Computed values

clean Al(111), ordered monolayer of the carboxylic acid C19H38O2 (R-COOH → RCOO* + ½ H2, R = octadecyl), 4.15 molecules/nm², 2 per cell by optB88-vdW on rev-vdW-DF2 geometries (remark: not checked against measurements; noisy by about 0.05 eV) => WF of the uncoated surface 4.21 eV